Calculations on Al vacancy in AlVO4 (C2/m) with HSE (remark: further charges may be stable) yield an ε(1+/3-) − E_v of 1.69 eV and an E_c − ε(1+/3-) of 2.18 eV.
Calculations on electrons in Ca₄SiN₄ (P2₁/c) with r2SCAN+SOC yield a thermopower at 300 K for a doping level of 1e+21 cm⁻³ of -20 uV/K.
With r2SCAN+SOC, we obtain for W₃Te₂Se₄ (P6̄m2) (remark: The undoped crystal's own electrons and holes change the coefficient by 10 μV/K or more up to 10¹⁸ per cm³ at 600 K and up to 10¹⁹ at 900 K, and the second set's often at heavier doping and lower temperature too. Those values, of which some even have their sign reversed, hang on the gap, and on giving electrons and holes the same relaxation time. r2SCAN usually makes a gap too narrow. HSE06 gives these bands a gap of 0.77 eV) a relaxation-time-normalized electrical conductivity of the undoped crystal parallel to the c axis at 300 K of 1.4e-07 ×10¹⁸ per Ω m s.
Calculations on Sr₂BiGaSe₅ (Cmc2₁) with r2SCAN+rVV10 yield a Sr RMS displacement per axis at 0 K of 0.047 Å, a Bi RMS displacement per axis at 0 K of 0.036 Å, a Ga RMS displacement per axis at 0 K of 0.044 Å and a Se RMS displacement per axis at 0 K of 0.045 Å.
With r²SCAN, we obtain for LaYGaGe (Amm2) a net magnetic moment μ of 0.00 μ_B/atom.
With r²SCAN, we obtain for ZnRhTeO₆ (P3̄1c) a universal anisotropy of 0.89.
Calculations on K₂NaMnCl₆ (I4/m) with r2SCAN+SOC yield a local orbital moment on Mn for spin quantisation along the a axis of 0.005 Bohr magnetons.
With r2SCAN+rVV10, we obtain for MgHgI₃ (C2/m) a main component V_zz of the EFG tensor at Hg of -30.5 ×10²¹ V/m² and a η_Q(Hg) of 0.61.
With r2SCAN+rVV10 shifted to the HSE06 gap, we obtain for C₁₅H₁₄N₂ (Fdd2) an Abbe value of 5.6.
Calculations on Co substituting for C (Co_C) in Si₂(CN₂)N₂ (Aea2) (in equilibrium with the phases into which the crystal would decompose) with r2SCAN with HSE06 band edges yield an E_form (E_F at midgap) of 4.41 eV.
Calculations on a neutral vacancy on the In sublattice (V_In) in Sc₅Rh₂In₄ (Pbam) (site 4h at 0.2 0.57 0.5, In-rich) with r²SCAN (remark: ends as Rh on In's site beside a vacancy of Rh) yield a defect formation energy of 1.90 eV.
With r²SCAN, we obtain for the 193Ir Mössbauer spectrum of ZrRhIrCu (Pmmm) a QS(Ir) of -2.29 mm/s, a main component V_zz of the EFG tensor at Ir of -14.2 ×10²¹ V/m² and a η_Q(Ir) of 0.53.
With r²SCAN, we obtain for Ca3PtSn3 (C2/m) a main component V_zz of the EFG tensor at Pt of 18.8 ×10²¹ V/m² and a η_Q(Pt) of 0.13.
Calculations on GaAlSbAs (R3m) with HSE06+SOC yield a σ/τ at zero doping and T = 300 K of 0.28 ×10¹⁸ per Ω m s, a σ/τ at zero doping and T = 600 K of 0.92 ×10¹⁸ per Ω m s and a σ/τ at zero doping and T = 900 K of 1.9 ×10¹⁸ per Ω m s.
With r²SCAN, we obtain for ZrRuIrSn (I4̄m2) a main component V_zz of the EFG tensor at Ru of 1.67 ×10²¹ V/m².
Calculations on a neutral vacancy on the In sublattice (V_In) in ordered InAs₀.₇₅P₀.₂₅ (P4̄3m) (In-rich) with r2SCAN+rVV10 (remark: ends as As on In's site beside a vacancy of As) yield a defect formation energy of 3.45 eV.